Computed values

Br2CdSeSn (Pnma, #62) by r2SCAN+rVV10 → formation energy -0.78 eV per atom
NdAl2Si2 (neodymium aluminum silicide) (P-3m1, #164) by DFT (PBE) → formation energy -0.39 eV per atom
Cr2CoH5 (I4mm) by DFT (r2SCAN) → formation energy 0.05 eV per atom
Hf4Os5P3 (hafnium osmium phosphide) (Amm2, #38) by DFT (r2SCAN) → formation energy -0.49 eV per atom
GeRb2Se3 (C2/m, #12) by HSEsol → formation energy -0.97 eV per atom
Ac2NiFeO6 (actinium nickel iron oxide) (C2/m, #12) by r2SCAN+U → formation energy -2.66 eV per atom
CaCoN (calcium cobalt nitride) (P4/nmm, #129) by DFT (r2SCAN) → formation energy -0.44 eV per atom
SrMoO3 (strontium molybdenum oxide) (P21/m, #11) by r2SCAN+U+rVV10 → formation energy -2.66 eV per atom; vs experiment: SrMoO3 (Pm-3m): formation enthalpy -306 kcal/mol, or -2.65 eV/atom (298 K)